Crystal, Space group, Theory, Computed bandgap energy [eV]
Cs₂PtF₄Cl₂, #139, DFT-HSE06, 3.80